DFT results

Q: What does r²SCAN give for half-Heusler LiMgSb?
A: The density is 3.52 g/cm3, the decomposition energy (negative if stable) is 215 meV/atom and the atomization energy per atom is 2.43 eV atom⁻¹.

Task: estimate the r²SCAN+rVV10 result for K2LiBAs2 in Cccm.
Answer: volume per atom 26 Å³ per atom

Q: What does r²SCAN+rVV10 give for LiPN2 in I-42d?
A: The formation energy per atom is -1.0 eV atom⁻¹.

Task: estimate the DD-r²SCANH with spin-orbit coupling result for Tl8B2Se6BrCl in Amm2.
Answer: offset of the lowest direct gap above the band gap computed with DD-r²SCANH 0.05 eV

Task: estimate the r²SCAN result for Zr3Ti2Sb3Se in P63/mcm.
Answer: magnetization M 0.0 Bohr magnetons per atom

Q: What does phonons alone in r²SCAN, at 300 K give for V6IrGa in Pm-3?
A: The electron MFP at 300 K is 2.2 nm.

Task: estimate the HSE result for Y2O2Se in P-3m1.
Answer: calculated band-gap energy 3.2 eV

Task: estimate the r²SCAN result for gillardite (Cu3Ni(OH)6Cl2).
Answer: volume per atom 10 Å³ per atom

Q: What does r²SCAN+rVV10 give for potassium tin tribromide in Pna21?
A: The magnetization M is 0.0 Bohr magnetons per atom.

Q: What does r²SCAN give for PrRuBN in P4/nmm?
A: The formation energy per atom is -1.0 eV atom⁻¹.

Task: estimate the r²SCAN result for Li2TlLuO4 in Pmc21.
Answer: formation energy per atom -2.2 eV atom⁻¹

Task: estimate the r²SCAN, of the electrons alone result for TlPb2SbTe4 in Cmmm.
Answer: birefringence 0.104 and refractive index n 5.183

Task: estimate the PET-OMAD, Reuss's bound at 300 K (on a structure that the potential relaxed and DFT didn't) result for SrPtP2 in Cmcm.
Answer: bulk modulus in the Reuss approximation at 300 K computed with a machine-learned force field 39 GPa

Task: estimate the r²SCAN result for strontium selenogallate in P4/nbm.
Answer: density 4.76 g/cm3, decomposition energy (negative if stable) 10 meV/atom and atomization energy per atom 3.74 eV atom⁻¹

Task: estimate the r²SCAN+D4 result for Hf2GeN2I4 in Pm.
Answer: density 6.30 g/cm3 and decomposition energy (negative if stable) 56 meV/atom

Q: What does Boltzmann equation in r²SCAN give for SrCu2O4 in Fmmm (temperature: 300)?
A: The directionally averaged lattice thermal conductivity κ_L at 300 K from the r2SCAN phonon BTE is 13.14 W m-1 K-1, the lattice thermal conductivity along the least conductive direction at 300 K (r2SCAN) is 4.67 W m-1 K-1, the lattice thermal conductivity anisotropy κ_max/κ_min at 300 K (r2SCAN) is 6.2, the mean phonon Γ/ω (r2SCAN, 300 K) is 1.7 % and the proportion of κ_L due to wave-like phonon tunnelling at 300 K (Boltzmann equation, r2SCAN) is 3 %.